Simulation summary

When a C atom (bonded to 3 H and C; one of 3 alike) of intact adsorbed NEt3 on dehydrated amorphous SiO$_2$ with strained, exposed Si sites and 1.4 free OH/nm² (coverage = 0.69/nm2) is calculated with r²SCAN ΔSCF on r²SCAN+rVV10 geometries (remark: its lab check passed, but had no case like this; one small patch, and a learned potential made the glass; the surface is metastable, as it has a lower form), the carbon 1s ionisation energy referred to the adsorbate-free surface's vacuum level after calibration against a single measured line is 290.82 eV.